Simulation summary

Pd6ZnBi (P4/mmm), Sb substituting for Bi, 1 in 4
functional: MACE-MPA-0 (machine-learned potential)
substitutional energy: -0.6 eV

ilmenite-type CuVO₃ (R3̄), Pb atom occupying a vanadium lattice site (Pb_V), 1/8 substitution
functional: DFT (PBEsol)
substitutional energy: 6.2 eV

tetragonal Rb₂TeCl₂Br₄ (I4/m), S atom occupying a Te lattice site (S_Te), 1/4 substitution
functional: HSE06 hybrid DFT
substitutional energy: 2.7 eV

CaNi3Al2 (P6/mmm), Zr substituting for Ca, 1 in 6
functional: PET-MAD-S 1.6 (machine-learned potential)
substitutional energy: -0.3 eV